Calculations on Rb4Ac3PuS8 in R-3m with r²SCAN+rVV10 yield a distance between the nearest plutonium and sulfur atoms of 2.87 Å, a distance between the nearest actinium and sulfur atoms of 2.99 Å and a distance between the nearest rubidium and sulfur atoms of 3.36 Å. Calculations on CaTi2O4 in Pmmn, no. 59 with r²SCAN+U yield a distance between the nearest titanium and oxygen atoms of 1.94 Å and a distance between the nearest calcium and oxygen atoms of 2.32 Å. Calculations on Na3Er2TmTe6 in C2/m, no. 12 with r²SCAN+rVV10 yield a distance between the nearest thulium and tellurium atoms of 3.04 Å, a distance between the nearest erbium and tellurium atoms of 3.05 Å and a distance between the nearest sodium and tellurium atoms of 3.20 Å. With r²SCAN+rVV10, we obtain for Ho2SiAt2 in R-3m, no. 166 a distance between the nearest holmium and silicon atoms of 2.87 Å and a distance between the nearest holmium and astatine atoms of 3.21 Å. Calculations on Rb2AgAlH6 in I4/mmm, no. 139 with DFT (r2SCAN) yield a distance between the nearest aluminum and hydrogen atoms of 1.73 Å, a distance between the nearest silver and hydrogen atoms of 1.76 Å and a distance between the nearest rubidium and hydrogen atoms of 2.90 Å. With DFT (r2SCAN), we obtain for V4AuGaN2 in P-6m2 a distance between the nearest vanadium and nitrogen atoms of 1.99 Å, a distance between the nearest vanadium and gallium atoms of 2.70 Å and a distance between the nearest vanadium and gold atoms of 2.81 Å. Calculations on Tl2BaMoBr8 in P2/m with r²SCAN+U+rVV10 yield a distance between the nearest molybdenum and bromine atoms of 2.57 Å, a distance between the nearest thallium and bromine atoms of 3.11 Å and a distance between the nearest barium and bromine atoms of 3.24 Å. With DFT (r2SCAN), we obtain for ScRuAl3 in Pm-3m a distance between the nearest ruthenium and aluminum atoms of 2.60 Å, an Al–Al nearest-neighbor distance of 2.72 Å and a distance between the nearest scandium and aluminum atoms of 2.83 Å.